DFT results

- TlBF4 in I41/amd, #141: r2SCAN+rVV10 density 5.54 g/cm³, cohesive energy 4.87 eV/atom
- Li2B2S5 in Fmm2: r²SCAN density 1.78 g/cm³, energy above competing phases 13 meV/atom, cohesive energy 4.19 eV/atom
- LiOH·H2O in C2/m, #12: r2SCAN+rVV10 density 1.59 g/cm³, energy above competing phases -20 meV/atom, cohesive energy 3.78 eV/atom [lab value: density = 1510 kg/m³ (monoclinic, 298 K)]
- Na2RuNbO6 in R-3, #148: r²SCAN density 4.46 g/cm³, energy above competing phases 3 meV/atom, cohesive energy 5.27 eV/atom